Calculated properties

Formula & Symmetry & Method & Formation energy per atom [eV atom⁻¹] \\
\hline
CNTiW & P3m1 & DFT (PBEsol) & -0.79 \\